First-principles data

Compound  Space group  Theory  Result
Au2Sr3Sb2  C2/m  r²SCAN+rVV10  nearest neighbours (Au–Au) 2.78 Å; nearest neighbours (Au–Sb) 2.85 Å; nearest neighbours (Sr–Au) 3.18 Å
AgCu2SrSb2  P-3m1  r2SCAN  states at the Fermi level per eV per atom of its element (Sr 4d) 0.34; states at the Fermi level per eV per atom of its element (Cu 3d) 0.23; states at the Fermi level per eV per atom of its element (Ag 4d) 0.13; states at the Fermi level per eV per atom of its element (Sb 5s) 0.017; states at the Fermi level per eV per atom of its element (Sb 5p) 0.88
Zr2NaK3O6  C2/m  r2SCAN  distance to the next valence band 0.01 eV
Ga3Au4PdBa2  P-4m2  r2SCAN  volume 23 Å³ per atom
Mn2O2Se  I4/mmm  r2SCAN  elastic constant (C11) 276 GPa; elastic constant (C12) 111 GPa; elastic constant (C13) 46.6 GPa; elastic constant (C33) 143 GPa; elastic constant (C44) 26.5 GPa; elastic constant (C66) 70.3 GPa
C12H18N8O6  P-1  r²SCAN+rVV10  mean Bader basin volume (C) 8.3 Å³; mean Bader basin volume (H) 4.9 Å³; mean Bader basin volume (O) 16.0 Å³; mean Bader basin volume (N) 11.8 Å³
MnNa6Se4  P6_3mc  r²SCAN+rVV10  electron mass (in the ab plane) 0.29 m_e; electron mass (along c) 0.29 m_e
CuSc5Se4  I4/m  r2SCAN  mean Bader charge (Cu) -1.97 e; mean Bader charge (Sc) 1.58 e; mean Bader charge (Se) -1.48 e